First-principles data

When Cu$_{5}$Si in No. 123 is calculated with DFT (r2SCAN), the hyperbolic spectral bandwidth Δ(ħω) is 0.00 eV and the absorptive part ε$_{2}$ of the interband dielectric function averaged from 800 to 2500 nm is 44.
When GaGeSc in No. 63 is calculated with DFT (r2SCAN), the hyperbolic spectral bandwidth Δ(ħω) is 0.00 eV and the absorptive part ε$_{2}$ of the interband dielectric function averaged from 800 to 2500 nm is 42.
When Mo$_{2}$Ni$_{9}$Zn in No. 123 is calculated with DFT (r2SCAN), the hyperbolic spectral bandwidth Δ(ħω) is 0.00 eV and the absorptive part ε$_{2}$ of the interband dielectric function averaged from 800 to 2500 nm is 59.
We ran DFT (r2SCAN) on Mg2PtCu3 in R-3m and found that its hyperbolic spectral bandwidth Δ(ħω) is 0.00 eV and its absorptive part ε$_{2}$ of the interband dielectric function averaged from 800 to 2500 nm is 60.
We ran DFT (r2SCAN) on AlLa$_{2}$Pd in No. 160 and found that its hyperbolic spectral bandwidth Δ(ħω) is 0.00 eV and its absorptive part ε$_{2}$ of the interband dielectric function averaged from 800 to 2500 nm is 41.
We ran DFT (r2SCAN) on La$_{3}$Ni$_{2}$Ru in No. 123 and found that its hyperbolic spectral bandwidth Δ(ħω) is 0.00 eV and its absorptive part ε$_{2}$ of the interband dielectric function averaged from 800 to 2500 nm is 40.
When Ag$_{2}$Al$_{10}$Sr in No. 69 is calculated with DFT (r2SCAN), the hyperbolic spectral bandwidth Δ(ħω) is 0.00 eV and the absorptive part ε$_{2}$ of the interband dielectric function averaged from 800 to 2500 nm is 78.
When PdRh$_{2}$Y$_{3}$ in No. 123 is calculated with DFT (r2SCAN), the hyperbolic spectral bandwidth Δ(ħω) is 0.00 eV and the absorptive part ε$_{2}$ of the interband dielectric function averaged from 800 to 2500 nm is 31.
When Au$_{3}$Mg$_{3}$Sr in No. 176 is calculated with DFT (r2SCAN), the hyperbolic spectral bandwidth Δ(ħω) is 0.00 eV and the absorptive part ε$_{2}$ of the interband dielectric function averaged from 800 to 2500 nm is 49.
When Ag$_{2}$Ca$_{3}$Zn in No. 123 is calculated with DFT (r2SCAN), the hyperbolic spectral bandwidth Δ(ħω) is 0.00 eV and the absorptive part ε$_{2}$ of the interband dielectric function averaged from 800 to 2500 nm is 9.3.
When Ag$_{6}$As$_{2}$Ba in No. 123 is calculated with DFT (r2SCAN), the hyperbolic spectral bandwidth Δ(ħω) is 0.00 eV and the absorptive part ε$_{2}$ of the interband dielectric function averaged from 800 to 2500 nm is 20.
We ran DFT (r2SCAN) on LaRh3B2 in P6/mmm and found that its hyperbolic spectral bandwidth Δ(ħω) is 0.00 eV and its absorptive part ε$_{2}$ of the interband dielectric function averaged from 800 to 2500 nm is 24.